Formula; Symmetry; System; Functional; Result
La2Co3; Cmce; under uniaxial strain of +3% in the [100] direction; MACE-MPA-0 (machine-learned potential); "strain energy Es 1.661 meV per atom; stress along the uniaxial loading direction (positive for tension) 0.865 GPa"
Hg2AsI; R-3m; -; GGA-PBE; E_form -0.02 eV atom⁻¹